elementary step BCl(ads) + H(ads) → HCl(ads) + B(ads) on Mo(321); harmonic transition-state theory on r2SCAN+rVV10//rev-vdW-DF2 (remark: the same calculation in rev-vdW-DF2 missed its lab check on barriers; only an estimate, as no saddle converged); log10 of the forward rate constant in s⁻¹ at 200 °C, per site at unit coverages -20.2; log10 of the forward rate constant in s⁻¹ at 300 °C, per site at unit coverages -14.3; log10 of the forward rate constant in s⁻¹ at 400 °C, per site at unit coverages -10.1; common logarithm of the rate constant of the back reaction in s⁻¹ per site, at 300 °C and unit coverages 3.7
clean W(110), MoO2Cl2 adsorbed on a full inhibitor layer of butanethiol (bound by BuSH → C4H9* + S* + ½ H2; 2.7 per nm²), less one molecule per cell,, 1.48 nm² cell; transition-state theory on rev-vdW-DF2//r2SCAN+rVV10 (remark: not checked against measurements; with estimated vibrations); Arrhenius parameter E_a of molecular desorption at 400 °C 3.45 eV; log10 of the first-order rate constant for molecular desorption in s⁻¹ at 250 °C -15.3; log10 of the first-order rate constant for molecular desorption in s⁻¹ at 400 °C -7.8; log10 of the first-order rate constant for molecular desorption in s⁻¹ at 550 °C -3.2
the gas-phase dissociation IrCp(NH3) → IrCp + NH3; B2GP-PLYP-D3(BJ)//ωB97X-D3(BJ) (remark: not checked against measurements); BDE(0 K) 1.64 eV
o-HfO2 (Pca2_1), Y(Hf), net spin 1 μB at charge 0 and 0 μB at charge -1; HISS (remark: the same atoms are lower as another defect; such values missed their lab check); vertical emission energy for radiative electron capture at charge state 0 4.50 eV; vertical photoionisation energy for hole release from charge state 0 2.47 eV